First-principles data

Task: estimate the r²SCAN result for CuMg3Y in I4mm.
Answer: minimum magnesium–copper bond distance d_min 2.59 Å and minimum yttrium–copper bond distance d_min 3.07 Å

Q: What does r²SCAN+U give for VMn2F6 in P42/mnm?
A: The elastic constant C11 is 109 GPa, the elastic constant C12 is 91.0 GPa, the elastic constant C13 is 78.3 GPa, the elastic constant C33 is 178 GPa, the elastic constant C44 is 28.9 GPa and the elastic constant C66 is 77.8 GPa.